crystal  symmetry  case  theory  remark  result
orthorhombic Zn₄SSe₂Te  Amm2, orthorhombic  -  DFT-r2SCAN  -  mean atomic volume 23 Å³/atom
tetragonal HgBeS₂  I4̄2d, tetragonal  -  PBEsol+D3(BJ)  doubtful: it includes the strain energy of another functional's geometry  ΔE_f -0.7 eV atom⁻¹
rhombohedral Rh₄VMg₃(101̄0) slab  R3̄m, rhombohedral  thickness t = 6.2 Å  DFT-PBEsol  -  electron work function 4.1 eV
tetragonal Al₄CuNi₂Co  P4mm, tetragonal  neutral Ni antisite on the Al site (Ni_Al) (next to 6 Al, 4 Cu and 4 Ni), supercell size: 32 atoms  vdW-DF2  doubtful  total spin moment m_s of the cell 1.642 Bohr magnetons
orthorhombic perovskite cadmium metastannate  -  -  TPSS  doubtful: it includes the strain energy of another functional's geometry  ΔE_f -1.5 eV atom⁻¹
hexagonal Sc₇P₃  P6₃mc, hexagonal  W atom occupying a Sc lattice site (W_Sc) (site 1 of 3), 1/28 substitution  DFT-r2SCAN  -  a-axis length 8.919 Å; lattice parameter c 5.650 Å; mean dopant–neighbour distance over the 3 closest atoms 2.620 Å; ΔV/V (per-atom volumes) -1.670 %
L12 Rh₃V(111) slab  -  thickness t = 4.3 Å  r2SCAN+D3(BJ)  -  near-Fermi-level density of states (DOS, window half-width ≈ 0.2 eV) 1.303 states/eV per atom
monoclinic Ga₂Ni₄Nd₂Ca  C2/m, monoclinic  -  MACE-MPA-0 (machine-learned potential)  -  mean atomic volume 19 Å³/atom
tetragonal Zn₂Cu₂Ca  I4/mmm, tetragonal  Ag atom occupying a Zn lattice site (Ag_Zn), 1/10 substitution  WC  doubtful: it includes the strain energy of another functional's geometry  ΔE_sub 0.2 eV
Zr2V3Al  R-3m  neutral Al vacancy, 24-atom cell, from the pure elements  LAK  doubtful: it includes the strain energy of another functional's geometry  defect formation energy 3.8 eV
YZrAs  P4/nmm  -  vdW-DF-cx  -  near-Fermi-level density of states (DOS, window half-width ≈ 0.2 eV) 0.929 states/eV per atom
Al2B5N7  R3m  zinc-on-boron substitution (site 2 of 5), 5% Zn  DFT-r2SCAN  -  a-axis length 2.743 Å; lattice parameter c 47.28 Å; mean dopant–neighbour distance over the 4 closest atoms 1.885 Å; ΔV/V (per-atom volumes) 2.526 %
Fe3CuSb4Te4  Pm  -  DFT-PBEsol  not the ground state  bulk elastic modulus 44 GPa
UN2  Fm-3m  -  TM  -  calculated bandgap energy 0.7 eV
FeCo2Si  Fm-3m  sodium-on-cobalt substitution, 1 in 16  OFR2  doubtful: it includes the strain energy of another functional's geometry  ΔE_sub 3.5 eV
Ba6IrO2  C2/m  (010) surface, 8.7 Å film  HSE12s  doubtful: it includes the strain energy of another functional's geometry  E_surf 0.3 J/m^2